| crystal | space group | functional | theoretical Eg^dir [eV] |
|---|---|---|---|
| FeAuO2 | R-3m, no. 166 | r2SCAN+U | 0.76 |